DFT results

Within DFT (PBEsol), a single W adatom at a type-A step edge (square microfacet) of Ru(0001) (remark: the same calculation in r2SCAN+rVV10 missed its lab check on barriers; the adatom is metastable, as it's lower once it enters or rearranges the surface) is found to have an activation energy for adatom hopping on the upper terrace of 0.619 eV, a step-edge diffusion barrier (hopping along the step's foot) of 1.245 eV, a step-down diffusion barrier via the hopping mechanism, relative to the upper-edge site of 1.401 eV, a ΔE_ES for the hopping mechanism, E_TS(descent) − E_TS(terrace) of 1.034 eV, a descent saddle-point energy for the exchange mechanism, relative to the upper-edge adsorption site of 0.394 eV and an ES barrier for descent by exchange, E_saddle(step) − E_saddle(terrace) of 0.026 eV. Within DFT (PBEsol), a single Rh adatom at an A step (with a square microfacet) of Cu(111) (remark: the same calculation in r2SCAN+rVV10 missed its lab check on barriers; the adatom is metastable, as it's lower once it enters or rearranges the surface) is found to have an activation energy for adatom hopping on the upper terrace of 0.098 eV, a step-edge diffusion barrier (hopping along the step's foot) of 0.513 eV, a step-down diffusion barrier via the hopping mechanism, relative to the upper-edge site of 1.140 eV, a ΔE_ES for the hopping mechanism, E_TS(descent) − E_TS(terrace) of 0.952 eV, a descent saddle-point energy for the exchange mechanism, relative to the upper-edge adsorption site of 0.099 eV and an ES barrier for descent by exchange, E_saddle(step) − E_saddle(terrace) of -0.089 eV.